cubic LuNi6O8Tl [#200]; PBE+U; net magnetization: 0.59 μB per atom
orthorhombic B4MnV [#47]; r²SCAN; net magnetization: 0.00 μB per atom